Calculated properties

Crystal; Symmetry; Case; Functional; EA [eV]
orthorhombic K2Au2GeSe4; Fddd; (010) surface, 7.0 Å slab; DFT-r2SCAN; 3.20